First-principles data

| crystal | system | functional | remark | E(q) − [E(q+1) + E(q−1)]/2 (positive means charge state q is never stable) [eV] |
|---|---|---|---|---|
| low-density amorphous structure of InGaZnO4 at 5.24 grams per cubic centimetre | O vacancy holding one H (charge 0; as H on metal; the missing O was bonded to 1 In and 2 Zn; nearest metals Zn at 1.8 Å, In at 1.9 Å, Zn at 2.1 Å, Zn at 2.5 Å and Zn at 3.2 Å) | HSE06 hybrid DFT | not checked against measurements; a learned potential made the glass | 0.93 |
| a-Ga-Zn-O (cation ratio Ga:Zn = 5:1) | O vacancy holding one H (charge 0; as H on metal; the missing O was bonded to 2 Ga and 2 Zn; nearest metals Zn at 1.8 Å, Ga at 1.9 Å, Zn at 2.2 Å, Ga at 2.3 Å and Ga at 3.2 Å) | HSE06 hybrid DFT | not checked against measurements; a learned potential made the glass | 1.39 |